DFT results

Q: What does PBEsol on r2SCAN+rVV10 geometries give for free-standing wz-AlN(0001) (bulk space group P6_3mc, thickness of 6 cation layers) (2×2 cell, with 1 × (F⁻ added on the positive face and H⁺ added on the negative face) per 33 Å² cell, faces named by its polarization as cut) (remark: not checked against measurements; the film left that phase as it relaxed, and what it became depends on the search)?
A: The excess energy per surface area (mean of both faces, relative to the crystal and free HF at 0 K) is 1.661 J/m² and the energy relative to the bulk wurtzite (P63mc) phase and free HF at 0 K is 288.0 meV per cation.

Task: estimate the r2SCAN on r2SCAN+rVV10 geometries result for a substrate-free Hf0.5Zr0.5O2 film 5 cation layers thick, cut parallel to the (111) plane of the non-polar Pbcn crystal (indexed on a 4.9 × 5.7 × 5.2 Å cell, Hf and Zr in alternate planes, in-plane lattice relaxed, with areas as cut, bare) (remark: not checked against measurements; the film left that phase as it relaxed, and what it became depends on the search).
Answer: excess energy per surface area (mean of both faces, relative to the crystal) 0.851 J/m², energy relative to the bulk monoclinic (P21/c) phase 364.2 meV per cation and magnitude of the difference between its faces' vacuum levels 0.01 eV